GGA-PBE run on C2MnRh5Sc2 (P4/mbm, tetragonal) finished: maximum site-projected spin moment = 3.700 μ_B
TPSS run on A15 Nb3Os, uniaxially strained by +2% along [001] finished: electronic density of states near the Fermi level (within about 0.2 eV) = 0.677 states/eV per atom
rev-vdW-DF2 run on GaGe2SbTe5 (P3m1, trigonal), at 3 GPa finished: electronic density of states near the Fermi level (within about 0.2 eV) = 0.288 states/eV per atom
PBE+U run on Cd2FeO6P (Cmc2_1, orthorhombic) finished: ΔH_f = -1.93 eV per atom
WC run on CHf2PZr (R3m, rhombohedral) (remark: doubtful: it includes the strain energy of another functional's geometry) finished: ΔH_f = -0.84 eV per atom
PBE+D3 run on Cd4Hg2SSe5 (P3m1, trigonal), +1.6% equibiaxial strain in (11-20), other strain components zero finished: E(ε) − E(0) = 4.625 meV/atom, ⟨σ_∥⟩ (tension positive) = 1.594 GPa
rVV10 run on Ga2Ge2Se5 (P-3m1, trigonal) finished: ρ_calc = 5.401 g/cm^3, mean nearest-neighbour distance = 2.694 angstrom, cell length a = 3.902 angstrom, c-axis length = 15.85 angstrom, average distance from the Se site to its first coordination shell = 2.776 angstrom
r2SCAN meta-GGA run on Pt3Ta (Pm-3m, cubic) (remark: without LO-TO splitting) finished: ω_max(Γ) = 159 cm⁻¹
HSE06 hybrid DFT run on GeMg2O6Ti (R3, rhombohedral) finished: calculated minimum direct band gap = 4.872 eV
GLLB-SC run on S2SnZn (P-6m2, hexagonal) finished: calculated energy band gap = 1.04 eV
SevenNet-l3i5 (machine-learned potential) run on Mn2O6TiZr (R3, rhombohedral) (remark: not the ground state) finished: G_VRH = 49.65 GPa, aggregate Young's modulus Y (VRH) = 133.9 GPa, C11 = 252.3 GPa, C12 = 136.3 GPa, C13 = 95.19 GPa, C33 = 194.3 GPa
GGA-PBE run on ordered Si0.5Ge0.5 (Pmma, orthorhombic), uniaxially strained by -2.4% along [001] finished: E(ε) − E(0) = 4.075 meV/atom, uniaxial stress σ (positive in tension) = -2.408 GPa